Simulation summary

Nb2Sn intermetallic (space group No. 139), (0 0 1) slab, t_film = 9.1 Å / HISS / E_vac − E_F: 3.6 eV
Ta2Cu3 intermetallic (space group No. 139), Zn substituting for Cu (Zn_Cu) (next to 8 Cu and 4 Ta), 1/15 substitution / r2SCAN / average DOS within approximately ±0.4 eV of the Fermi level: 0.739 states/eV per atom
In2AlAs3 (space group Cmc21) / r2SCAN / formation energy per atom: -0.5 eV atom⁻¹
Mg2Cd2ZnS5 (magnesium cadmium zinc sulfide) (space group No. 8) / vdW-DF3-opt2 / computed E_g^dir: 1.830 eV
KMnO4 (potassium permanganate) (space group No. 62), (0 0 1) slab, t_film = 3.7 Å / PBEsol / E_vac − E_VBM: 7.5 eV
ThNF (space group R-3m), (10-10) surface, 5.7 Å film / r2SCAN+SOC / CBM depth below vacuum: 2.9 eV
Ba3Sr3SnGeO2 (space group No. 166) / r2SCAN / Hill shear modulus: 33.42 GPa / E_Hill: 80.35 GPa / elastic tensor component C11: 90.31 GPa / elastic tensor component C12: 22.47 GPa / elastic tensor component C13: 22.62 GPa / elastic tensor component C33: 88.75 GPa
Ni8SnAs2 (nickel tin arsenide) (space group No. 2), (0 0 1) slab, t_film = 12.0 Å / r2SCAN+rVV10 / average DOS within approximately ±0.2 eV of the Fermi level: 0.746 states/eV per atom
Nb2CrFe2Ru intermetallic (space group No. 12) / PBEsol / mass density: 9.362 g/cc / mean nearest-neighbour (NN) spacing: 2.507 angstrom / unit cell dimension a: 8.140 angstrom / unit-cell edge length b: 4.847 angstrom / unit-cell edge length c: 4.816 angstrom / lattice parameter β (conventional cell): 122.7 deg
Ta5V5Si6 (tantalum vanadium silicide) (space group No. 38), neutral N at an interstitial site (N_i), 32-atom cell, chemical potentials of the pure elements / r2SCAN+rVV10+SOC (remark: doubtful: it includes the strain energy of another functional's geometry) / E_form: -3.6 eV
WPd3Cu2 intermetallic (space group No. 123), vanadium substituting for W, 1/4 substitution / r2SCAN / average DOS within approximately ±0.4 eV of the Fermi level: 0.638 states/eV per atom
Li2MgRuO4 (lithium magnesium ruthenium oxide) (space group No. 10) / HSE06 (remark: doubtful) / computed maximum bandgap in the neighbourhood of the Fermi energy: 1.926 eV
Y3ScAg2 intermetallic (space group No. 123), (1 0 1) slab, t_film = 13.6 Å / r2SCAN / average DOS within approximately ±0.2 eV of the Fermi level: 1.079 states/eV per atom
Cd2ZnWO6 (space group P21/c) / PET-MAD-S 1.6+D3(BJ) (machine-learned potential) / Hill shear modulus: 62.15 GPa / E_Hill: 166.6 GPa / VRH Poisson's ratio: 0.340 / longitudinal sound velocity v_l (polycrystalline): 5.542 km/s / shear sound speed (polycrystalline): 2.726 km/s / Debye temperature from elastic constants: 405.9 K
NaAcPb2S4 (sodium actinium lead sulfide) (space group No. 139), (1 0 0) slab, t_film = 14.8 Å / HSE06 / E_vac − E_VBM: 4.6 eV
PtFeO2 (platinum iron oxide) (space group No. 166), (11-20) slab, t_film = 8.3 Å / HSE06 / average DOS within approximately ±0.2 eV of the Fermi level: 0.072 states/eV per atom / spin polarization P close to the Fermi level: -0.41 % / maximum spin magnetic moment on a single atom: 4.110 μ_B
IrCo6Pt intermetallic (space group No. 187) / BEEF-vdW / average DOS within approximately ±0.4 eV of the Fermi level: 1.038 states/eV per atom / spin polarization P close to the Fermi level: -34.39 % / maximum spin magnetic moment on a single atom: 1.736 μ_B
Hf3ZrC4 (hafnium zirconium carbide) (space group No. 221), neutral vacant C site (Va_C) (next to 4 Hf and 2 Zr), 32 atoms/cell / r2SCAN / average displacement of first-nearest-neighbor atoms away from the defect site: 0.080 angstrom / maximum host-atom displacement Δr_max: 0.088 angstrom
cubic niobium-tin / r2SCAN-L / average DOS within approximately ±0.4 eV of the Fermi level: 1.162 states/eV per atom
Eu2CN2Cl2 (space group C2/m), (100) surface, 4.7 Å film / HSE12 / net magnetization: 2.0 Bohr magnetons per atom
BaPdCuGa intermetallic (space group No. 160) / PBEsol / average DOS within approximately ±0.2 eV of the Fermi level: 0.615 states/eV per atom / average v_F: 5.013 10⁵ m/s
RbPt2S3 (rubidium platinum sulfide) (space group No. 166) / LAK (remark: doubtful: it includes the strain energy of another functional's geometry) / formation energy per atom: -0.9 eV atom⁻¹
Hf2S3Te, two-dimensional crystal / HSE06 / computed maximum bandgap in the neighbourhood of the Fermi energy: 0.629 eV / computed energy of the lowest unoccupied state relative to the highest occupied state: 0.629 eV
Au2Ag3Cu2 intermetallic (space group No. 65), (1 1 0) slab, t_film = 12.0 Å / PBEsol / E_surf: 1.3 J m⁻²